Compound; Space group; Method; Result
PbVOF5; Pbcm; DFT-r2SCAN; cell volume per atom 13.9 Å³/atom
Na₃La₂(BO₃)₃; Amm2; DFT-r2SCAN; "number of 5d electrons per lanthanum atom in filled states 1.1; DOS-weighted average of E − E_VBM over occupied La 5d states -2.70 eV; number of 4f electrons per lanthanum atom in filled states 0.2; DOS-weighted average of E − E_VBM over occupied La 4f states -1.68 eV; number of 2p electrons per boron atom in filled states 1.0; DOS-weighted average of E − E_VBM over occupied B 2p states -3.90 eV"